Crystal; Case; Theory; Bader charge of the reacting Co atom at the transition state [e]; Bader charge of the reacting C atom at the transition state [e]; Bader charge of the reacting H atom at the transition state [e]
bare (0001) face of cobalt; "reaction Mo(PhEt)2 → C16H19Mo* + H* (by C-H scission; Mo(PhEt)2 = bis(ethylbenzene)molybdenum), simulation cell cross-section 1.47 nm²"; r²SCAN+rVV10; 0.13; -0.35; -0.18